Computed values

formula & system & method & remark & result \\
\hline
Si(111), with one H on each top Si atom & band of the Si-Si stretch of Si bonded to three C and Si (mixed with the motion of the slab's own bonds; one mode per cell) at the reacting site after the step Si-H* + SiMe3(NMe2) → Si-SiMe3* + HNMe2, 1.2 nm² cell & rev-vdW-DF2 & the product may have lower forms & mean bond length ⟨r⟩ of the stretching bonds 2.397 Å \\
alpha-cristobalite SiO$_{2}$ (101) surface carrying 4.9 × 10¹⁴ single silanols/cm² & band of the Hf-N stretch of N bonded to two C and Hf (mixed with the rock of CH3 bonded to C; skeletal bend at N bonded to two C and Hf; the highest in wavenumber of 3 such; one mode per cell) at the reacting site after the step O-H* + Hf(NEtMe)4 → O-Hf(NEtMe)3* + HNEtMe, cell area 1.6 nm² & r2SCAN+rVV10 & the product may have lower forms & mean bond length ⟨r⟩ of the stretching bonds 2.028 Å; Cartesian spring constant between the bonded atoms along the internuclear axis 17.6 eV/Å²; fraction of the band's vibrational character from the assigned motion 27 % \\